DFT results

r2SCAN meta-GGA predicts that Ba2Pd6BAs in R-3m has an elastic tensor component C11 of 127 GPa, an elastic tensor component C12 of 72.8 GPa, an elastic tensor component C13 of 84.7 GPa, an elastic tensor component C33 of 123 GPa, an elastic tensor component C44 of 29.8 GPa and an elastic tensor component C14 of -6.2 GPa.
r2SCAN meta-GGA gives Na2 O9 Te4 in P-1, No. 2 an elastic tensor component C45 of -6.3 GPa, an elastic tensor component C46 of 2.3 GPa and an elastic tensor component C56 of -2.7 GPa.